Calculated properties

| Crystal | Symmetry | System | Method | Net moment [μB per atom] |
|---|---|---|---|---|
| manganese iron cobalt boride (MnFe₂CoB₂) | Cm | biaxially strained by +0.8% in the (001) plane | DFT (PBE) | 0.91 |
| rhodochrosite (MnCO₃) | R3̄c | biaxially strained by -1.5% in the (101̄0) plane | SCAN | 0.00 |
| sodium cobalt bismuth oxide (NaCo₄BiO₇) | Cmc2₁ | - | PBE+U | 0.01 |
| Mn2AlSb | P21 | - | DFT (PBEsol) | 1.04 |
| Sr2FeCuO6 | Fm-3m | +2.4% uniaxial strain along [111] | DFT (PBEsol) | 0.35 |
| vanadium selenide (VSe₂) | P3̄m1 | - | DFT-LDA | 0.00 |
| K2IrMoO6 | P4/mmm | - | vdW-DF-cx | 0.06 |
| strontium vanadium iron oxide (Sr₅V₃Fe₂O₁₅) | P3̄m1 | - | r2SCAN meta-GGA | 0.36 |